First-principles data

Formula	Symmetry	Case	Theory	Result	expt.
Ti3SnC	P4/mbm	no spin	r2SCAN meta-GGA	ρ 6.02 g/cc; cohesive energy Ec 5.64 eV per atom; total density of states (TDOS) at EF 0.826 per eV per atom	-
D022 VPd3	I4/mmm	-	r2SCAN meta-GGA	ρ 10.51 g/cc; energy relative to competing phases -23 meV/atom; total density of states (TDOS) at EF 0.74 per eV per atom	-
chalcopyrite CuAlS2	-	-	r2SCAN meta-GGA	ρ 3.50 g/cc; energy relative to competing phases -62 meV/atom; cohesive energy Ec 4.32 eV per atom	density 3.47 g/cm³ (chalcopyrite)
rock salt VC	Fm-3m, no. 225	spin polarization neglected	r2SCAN meta-GGA	ρ 5.87 g/cc; cohesive energy Ec 6.67 eV per atom; total density of states (TDOS) at EF 0.536 per eV per atom	VC (NaCl type, Fm-3m): cohesive energy 6.93 eV per atom; VC (cubic, Fm-3m): density 5.71 g/cm³